First-principles data

Sn2Pb2SeS3 in I4/mmm, #139 / DFT-PBEsol (remark: doubtful: the cell and its end members may not have kept one structure) / ΔH_mix relative to SnPbSe2 (P4/mmm) and SnPbS2 (P4/mmm) 4.288 meV/atom